reaction step from Al(CH3)3* and MoO2Cl2* to Al(CH3)3Cl* and MoO2Cl* on the Mo(110) facet / harmonic transition-state theory on optB88-vdW//rev-vdW-DF2 (remark: the same calculation in rev-vdW-DF2 missed its lab check on barriers; a pose with a barely broken bond is lower; only an estimate, as no saddle converged) / log10 of the backward rate constant in s⁻¹ (300 °C, per site at unit coverages): 8.3